r²SCAN predicts that MgAuGa5 in P4/mmm has an imaginary part of the interband dielectric function at 0.5 eV of 164, an imaginary part of the interband dielectric function at 0.75 eV of 106, an imaginary part of the interband dielectric function at 1 eV of 56, an imaginary part of the interband dielectric function at 1.25 eV of 37, an imaginary part of the interband dielectric function at 1.5 eV of 27 and an imaginary part of the interband dielectric function at 2 eV of 27.
r²SCAN gives Sc2CoIr in Fm-3m a closest Sc–Co contact distance of 2.76 Å and a closest Sc–Ir contact distance of 2.76 Å.
r²SCAN gives BaY2Mo4O16 in C2/c a convex hull distance ΔE_hull of 0.0 meV per atom, a cohesive energy of 6.15 eV/atom and a calculated density of 4.98 g cm⁻³.
r²SCAN gives La2Co2SnGeC in Cm a ΔH_f of -0.49 eV/atom.
r²SCAN predicts that BaPd2Au10 in Fmmm has an average Bader volume of Ba of 23.0 Å³, an average Bader volume of Pd of 16.0 Å³ and an average Bader volume of Au of 19.5 Å³.
r²SCAN predicts that Y2AgIn in Fm-3m has an imaginary part of the interband dielectric function at 0.5 eV of 29, an imaginary part of the interband dielectric function at 0.75 eV of 48, an imaginary part of the interband dielectric function at 1 eV of 19, an imaginary part of the interband dielectric function at 1.25 eV of 22, an imaginary part of the interband dielectric function at 1.5 eV of 22 and an imaginary part of the interband dielectric function at 2 eV of 14.
r²SCAN+rVV10 shifted to the HSE06 gap gives C8H24Cl4N2Pb in Cmc21 a long-wavelength refractive index of 1.69, a high-frequency dielectric constant of 2.87, a RI at 589 nm of 1.73, a Δn (long-wavelength limit) of 0.032, a birefringence (λ = 589 nm) of 0.041 and an Abbe value of 26.
r²SCAN gives Pd5Cu5Au2 in C2/m an average QTAIM charge of Pd of -0.16 e, an average QTAIM charge of Cu of 0.30 e and an average QTAIM charge of Au of -0.35 e.
r²SCAN predicts that WRhIr in P2_1/m has a modulus of rigidity of 177 GPa, a Young's modulus E of 452 GPa, a ν of 0.28, a calculated density of 18.3 g cm⁻³, a bulk modulus of elasticity of 340 GPa and a universal anisotropy factor A_U of 0.09.
r²SCAN+rVV10 gives PdSn4Se3 in Pm a ρ × λ (worst axis) of 480 ×10⁻¹⁶ Ω m².
r²SCAN gives Mg3IrPt2 in P4/mmm a compression modulus of 143 GPa.
r²SCAN+rVV10 shifted to the HSE06 gap gives C12H17NS2 in P2_1 a long-wavelength refractive index of 1.78, a high-frequency dielectric constant of 3.18, a RI at 589 nm of 1.82, a Δn (long-wavelength limit) of 0.139, a birefringence (λ = 589 nm) of 0.162 and an Abbe value of 28.
r²SCAN+rVV10 shifted to the HSE06 gap gives BaNpS3 in Pnma a calculated absorption onset energy minus bandgap of 0.21 eV, a photon energy at which the direct absorption coefficient reaches 10 μm⁻¹ of 2.73 eV, an α at 589 nm (direct transitions only) of 0.00 per μm and a maximum theoretical PV efficiency for a 0.5-micrometer-thick absorber (direct absorption only) of 15.1 %.
r²SCAN gives Mg5PdAl in P4/mmm an elastic tensor component C11 of 103 GPa, an elastic tensor component C12 of 20.6 GPa, an elastic tensor component C13 of 44.1 GPa, an elastic tensor component C33 of 75.0 GPa, an elastic tensor component C44 of 44.8 GPa and an elastic tensor component C66 of 30.5 GPa.
HSE predicts that Ag3HfF8 in Pm-3m has a calculated E_g (one spin channel) of 4.99 eV.
r²SCAN predicts that BaZn2In2 in P4/nmm has a N_5d(E_F) of Ba in states/(eV·Ba atom) of 0.60, a N_3d(E_F) of Zn in states/(eV·Zn atom) of 0.010, a N_5s(E_F) of In in states/(eV·In atom) of 0.046 and a N_5p(E_F) of In in states/(eV·In atom) of 0.54.